DFT results

HISS gives a Se vacancy with added 2 F near the interface of amorphous HfO2 on monolayer WSe2 (1.6 Å into the monolayer WSe2 from interface 1) (remark: one site in one model; the same calculation in HSE06 missed its lab check) a defect level (0/-1) above the valence band edge of monolayer WSe2 of 0.93 eV and a defect level (-1/-2) above the valence band edge of monolayer WSe2 of 1.71 eV.